Calculated properties

Calculations on δ-YH2 (Fm-3m) with r2SCAN+rVV10 yield a density of 4.32 g/cm³, an energy above competing phases of -26 meV/atom, a cohesive energy of 3.83 eV/atom and a states at Fermi level of 0.21 per eV per atom. As measured, it has a density of 4.41 g/cm³.

Calculations on MgPoO3 (Pnma) with r2SCAN yield a density of 7.75 g/cm³, an energy above competing phases of -6 meV/atom and a cohesive energy of 4.33 eV/atom.

Calculations on Ca$_2$PtAu (Fm-3m) with r2SCAN yield a density of 8.86 g/cm³, an energy above competing phases of 23 meV/atom, a cohesive energy of 4.21 eV/atom and a states at Fermi level of 0.51 per eV per atom.

Calculations on NbMoSi4 (P6422) with r2SCAN yield a density of 5.99 g/cm³, an energy above competing phases of 28 meV/atom, a cohesive energy of 5.60 eV/atom and a states at Fermi level of 0.25 per eV per atom.

Calculations on LaScSb (I4/mmm) with r2SCAN+rVV10 yield a density of 5.91 g/cm³, an energy above competing phases of -33 meV/atom and a cohesive energy of 4.79 eV/atom.

Calculations on SmRu$_2$B$_2$ (Fddd) with r2SCAN yield a density of 8.53 g/cm³, an energy above competing phases of -74 meV/atom and a states at Fermi level of 0.34 per eV per atom.

With r2SCAN+rVV10, we obtain for NaPbI$_3$ (P3m1) a density of 5.14 g/cm³, an energy above competing phases of 90 meV/atom and a cohesive energy of 2.66 eV/atom.

With r2SCAN, we obtain for MgAl$_2$S$_4$ (R3m) a density of 2.61 g/cm³, an energy above competing phases of 48 meV/atom and a cohesive energy of 4.31 eV/atom.

Calculations on WS$_3$ (P2$_1$/m) with r2SCAN+rVV10 yield a density of 5.91 g/cm³, an energy above competing phases of 277 meV/atom, a cohesive energy of 4.82 eV/atom and a states at Fermi level of 0.15 per eV per atom.

With r2SCAN+rVV10, we obtain for LiNiN (Pmma) a density of 4.15 g/cm³, a cohesive energy of 3.93 eV/atom and a states at Fermi level of 0.269 per eV per atom.

With r2SCAN+rVV10, we obtain for Hf$_2$Au (I4/mmm) a density of 15.29 g/cm³, an energy above competing phases of -65 meV/atom, a cohesive energy of 6.19 eV/atom and a states at Fermi level of 0.28 per eV per atom.

With r2SCAN, we obtain for Sm$_2$Pd$_2$Pb (P4/mbm) a density of 10.24 g/cm³, an energy above competing phases of -41 meV/atom and a states at Fermi level of 0.55 per eV per atom.

With r2SCAN+rVV10, we obtain for Ti$_2$CCl$_2$ (R-3m) a density of 3.84 g/cm³, an energy above competing phases of -107 meV/atom, a cohesive energy of 5.70 eV/atom and a states at Fermi level of 0.31 per eV per atom.

With r2SCAN, we obtain for SrIr$_2$Al$_2$ (I4/mmm) (no spin) a density of 9.18 g/cm³, a cohesive energy of 5.39 eV/atom and a states at Fermi level of 0.436 per eV per atom.

With r2SCAN, we obtain for Na$_2$WO$_4$ (Fddd) a density of 4.62 g/cm³, an energy above competing phases of 46 meV/atom and a cohesive energy of 5.36 eV/atom.

With r2SCAN, we obtain for Ni3GaSb (P-6m2) a density of 8.81 g/cm³, an energy above competing phases of -11 meV/atom, a cohesive energy of 4.18 eV/atom and a states at Fermi level of 0.46 per eV per atom. Experimentally, Ni3GaSb (ε, hexagonal, P63/mmc) has a density of 8.56 g/cm³ (calculated from lattice parameters, X-ray density).

With r2SCAN+U, we obtain for LiCrVO$_4$ (Imma) a density of 4.09 g/cm³ and an energy above competing phases of 23 meV/atom.

Calculations on CaCeBi2O6 (P-1) with r2SCAN yield a density of 7.23 g/cm³ and a cohesive energy of 5.14 eV/atom.

With r2SCAN+rVV10, we obtain for CaGaSiH (P3m1) a density of 3.43 g/cm³, an energy above competing phases of 14 meV/atom and a cohesive energy of 3.58 eV/atom.

Calculations on TlZr$_3$N$_2$ (P6$_3$/mmc) with r2SCAN+rVV10 yield a density of 8.98 g/cm³, a cohesive energy of 6.41 eV/atom and a states at Fermi level of 0.484 per eV per atom.

Calculations on rock-salt LaTe with PBE yield a density of 6.49 g/cm³, a cohesive energy of 4.92 eV/atom and a states at Fermi level of 0.77 per eV per atom. Experimentally, LaTe (Fm-3m) has a density of 6.68 g/cm³ (cubic, theoretical density).

Calculations on LaAgSi (I4$_1$md) with r2SCAN yield a density of 6.38 g/cm³, an energy above competing phases of 53 meV/atom, a cohesive energy of 4.39 eV/atom and a states at Fermi level of 0.68 per eV per atom.

With r2SCAN, we obtain for Th$_2$Ir$_2$Pb (P4/mbm) a density of 14.85 g/cm³, an energy above competing phases of -4 meV/atom, a cohesive energy of 6.65 eV/atom and a states at Fermi level of 0.49 per eV per atom.

With r2SCAN, we obtain for CaSc3CO3 (P4/mmm) a density of 4.03 g/cm³, a cohesive energy of 6.44 eV/atom and a states at Fermi level of 0.19 per eV per atom.